Within r²SCAN+rVV10, ordered Mg0.5Zn0.5O [Pna2_1, #33] is found to have an electron density-of-states effective mass of 0.31 m₀, a hole density-of-states effective mass of 5.20 m₀, a minimum energy separation to the next conduction band for states near the CBM of 3.90 eV, a lightest principal electron mass of 0.31 m₀, a maximum directional electron effective mass of 0.32 m₀ and an energy separation between the CBM and the opposite-spin conduction band edge of 0.00 eV.
SrPr2Al2O7 [I4/mmm, #139] was studied in r²SCAN+rVV10, where its electron density-of-states effective mass equals 0.59 m₀, its hole density-of-states effective mass equals 3.14 m₀, its minimum energy separation to the next conduction band for states near the CBM equals 1.65 eV, its lightest principal electron mass equals 0.54 m₀, its maximum directional electron effective mass equals 0.81 m₀ and its energy separation between the CBM and the opposite-spin conduction band edge equals 0.00 eV.